We ran GGA-PBEsol on AlCu2Ru (F-43m) and found that its mean Fermi velocity is 5.148 10⁵ m/s, its shear modulus (Hill average) is 60.64 GPa, its Young's modulus (Hill average) is 164.6 GPa, its elastic constant C11 is 219.7 GPa, its elastic constant C12 is 178.7 GPa and its elastic constant C44 is 120.4 GPa.
We ran r²SCAN on anti-CdI2-type CTa2 (-2.4% equibiaxial strain in (0001)) (remark: doubtful) and found that its mean Fermi velocity is 4.475 10⁵ m/s.
When D022 Al3V is calculated with r2SCAN+D3(BJ)-ATM, the mean Fermi velocity is 2.259 10⁵ m/s.
When alpha-Zr (P63/mmc) (-1.2% uniaxial strain along [11-20]) is calculated with r²SCAN (remark: doubtful), the mean Fermi velocity is 3.397 10⁵ m/s.